DFT (PBEsol) run on Ti-doped Σ13 (510)[001] symmetric tilt grain boundary of bcc Mo, with 1.32 solute atoms per square nanometre (remark: the same calculation in r2SCAN missed its lab check) finished: segregation energy from its most stable site in bulk Mo (negative if bound) (most stable site) = -0.06 eV